Calculated properties

According to SevenNet-l3i5 (machine-learned potential), Ti3Nb3C4Si2 (P3m1) has a lowest optical phonon frequency at Γ (imaginary shown as negative) of 61.95 cm^-1.

According to PBEsol, Sn2TiZrO6 (No. 123) has a volume per atom of 12.9 Å3/atom.

According to LDA, ordered TiSi0.5Sn0.5 (No. 187) has a volume per atom of 16.7 Å3/atom.

According to PBE, epsilon-niobium nitride (No. 194) (P63/mmc starting geometry (form 1)) has a formation enthalpy of -0.98 eV atom⁻¹. Experiment gives NbN (phase not stated) a formation enthalpy of -236.4 kJ/mol (298.15 K).

At the PBEsol level, W3MoO12 (P4) (+2% biaxial strain in the (001) plane) shows a theoretical smallest direct gap of 0.152 eV.

According to PBE, SnWO5 (No. 107) has a lowest optical phonon frequency at Γ (imaginary shown as negative) of -162.2 cm^-1.

According to SevenNet-0 (machine-learned potential), Ba4HfSnO8 (C2/m) has a formation enthalpy of -2.80 eV atom⁻¹.

According to PBE, KRhIn (No. 216) has a density of states within about 0.2 eV of the Fermi energy of 0.563 states/eV per atom and an average Fermi velocity of 4.333 10⁵ m/s.

At the PBE level, Os3NiSb3As5 (No. 6) (biaxially strained by -2% in the (001) plane) shows a strain energy of 13.60 meV/atom and a mean in-plane stress σ∥ (positive = tensile) of -5.994 GPa.

According to PBE, Hf4Ti2C3N3 (No. 6) has a formation enthalpy of -1.37 eV atom⁻¹.

At the LDA level, CuSnO2 (No. 99) shows a density of states within about 0.2 eV of the Fermi energy of 0.422 states/eV per atom and an average Fermi velocity of 3.365 10⁵ m/s.

According to PBE, AlB2N2P (P3m1) (remark: without LO-TO splitting) has a highest phonon wavenumber at q = 0 (without LO–TO splitting) of 958 cm^-1.

At the PW91 level, B2 ScAl (No. 221) shows a density of states within about 0.2 eV of the Fermi energy of 0.405 states/eV per atom and an average Fermi velocity of 4.463 10⁵ m/s.

According to TASK, ordered Mg0.5Zn0.5Se (No. 160) has a reciprocal of the direction-averaged inverse hole effective mass of 0.460 m_e.

According to PBE+D3, ordered Si2.5Ge0.5N4 (No. 6) (under biaxial strain of +3% in the (001) plane, other dimensions fixed) has a conduction-band effective mass of 0.50 m_e.

At the revPBE level, a nanosheet of HfSnO4 shows an ionization potential (IP) of 8.08 eV.